At the CCSD(T)//ωB97X-D3(BJ) level, the process PH2(NiPr2)(g) + e⁻ → PH2(g) + NiPr2⁺(g, rearranged) + 2e⁻ (remark: not checked against measurements) shows a thermochemical threshold energy at 0 K of 7.40 eV.